[HSE06 on r2SCAN geometries] amorphous In-Ga-Zn-O (In:Ga:Zn = 3:2:1), O atom (bonded to 2 In, 1 Ga and 1 Zn; 3.89 Å from the defect) at an O vacancy (charge +2; the missing O was bonded to 2 In, 1 Ga and 1 Zn; nearest metals Ga at 2.0 Å, In at 2.1 Å, Zn at 2.2 Å, In at 2.2 Å and In at 3.4 Å) (remark: such values missed their lab check; a learned potential made the glass): nuclear quadrupole coupling constant C_Q of ¹⁷O = -3.17 MHz
[LAK on r2SCAN geometries] amorphous Ga-Zn oxide (Ga:Zn = 1:1), O atom (bonded to 2 Ga and 1 Zn; 3.47 Å from the defect) at interstitial H (charge +1; as a hydroxyl; nearest metals Zn at 2.5 Å, Ga at 2.5 Å, Ga at 2.5 Å, Ga at 2.6 Å and Zn at 2.8 Å) (remark: such values missed their lab check; a learned potential made the glass; includes a lasting rearrangement of the glass): nuclear quadrupole coupling constant C_Q of ¹⁷O = 5.11 MHz
[HSE06 on r2SCAN geometries] amorphous indium zinc oxide with an atomic In:Zn ratio of 1:1, O atom (bonded to 3 In and 1 Zn; 3.59 Å from the defect) at an O vacancy (charge 0; the missing O was bonded to 3 In and 1 Zn; nearest metals Zn at 1.6 Å, In at 2.0 Å, In at 2.0 Å, In at 2.9 Å and In at 3.1 Å) (remark: such values missed their lab check; a learned potential made the glass): nuclear quadrupole coupling constant C_Q of ¹⁷O = 3.86 MHz
[HSE06 on r2SCAN geometries] a-InGaZnO4 at a low density of 5.24 g/cm³, O atom (bonded to 2 Ga and 1 Zn; 3.08 Å from the defect) at interstitial H (charge +1; as a hydroxyl; nearest metals Zn at 2.5 Å, Zn at 2.6 Å, Ga at 3.3 Å, Zn at 3.4 Å and In at 3.4 Å) (remark: such values missed their lab check; a learned potential made the glass; includes a lasting rearrangement of the glass): nuclear quadrupole coupling constant C_Q of ¹⁷O = 5.92 MHz
[LAK on r2SCAN geometries] amorphous indium zinc oxide with an atomic In:Zn ratio of 1:2, O atom (bonded to 2 In and 1 Zn; to 2 In and 2 Zn without the defect; 2.44 Å from the defect) at an O vacancy (charge +2; the missing O was bonded to 2 In and 2 Zn; nearest metals Zn at 1.9 Å, In at 1.9 Å, Zn at 2.0 Å, In at 2.5 Å and Zn at 3.0 Å) (remark: such values missed their lab check; a learned potential made the glass): nuclear quadrupole coupling constant C_Q of ¹⁷O = 3.78 MHz
[HSE06 on r2SCAN geometries] amorphous In-Ga-Zn-O (In:Ga:Zn = 1:3:6), O atom (bonded to 1 Ga and 2 Zn; 3.93 Å from the defect) at an O vacancy with one H 2.9 Å away (charge -1; as H on metal; the missing O was bonded to 1 Ga and 2 Zn; the metals nearest to the vacant site are Ga at 1.5 Å, Zn at 1.7 Å, Zn at 1.8 Å, Zn at 2.7 Å and Ga at 3.3 Å) (remark: such values missed their lab check; a learned potential made the glass; metals trap two of the electrons, and in HSE06 such forms are almost never as stable as charge +1): nuclear quadrupole coupling constant C_Q of ¹⁷O = 5.80 MHz
[DFT-r2SCAN] amorphous In-Ga-Zn-O (In:Ga:Zn = 4:1:1), O atom (bonded to 4 In; 3.06 Å from the defect) at an O vacancy holding one H (charge -1; as H on metal; the missing O was bonded to 4 In; nearest metals In at 1.6 Å, In at 2.0 Å, In at 2.3 Å, In at 2.7 Å and In at 3.8 Å) (remark: such values missed their lab check; a learned potential made the glass; it may ionize in a larger cell; metals trap two of the electrons, and in HSE06 such forms are almost never as stable as charge +1): nuclear quadrupole coupling constant C_Q of ¹⁷O = 2.02 MHz, EFG asymmetry parameter η = 0.86
[HSE06 on r2SCAN geometries] amorphous indium gallium oxide with an atomic In:Ga ratio of 1:2, O atom (bonded to 3 In and 1 Ga at 1.86 to 2.39 Å), defect-free, melt-quenched sample 4 (remark: such values missed their lab check; a learned potential made the glass): nuclear quadrupole coupling constant C_Q of ¹⁷O = 3.05 MHz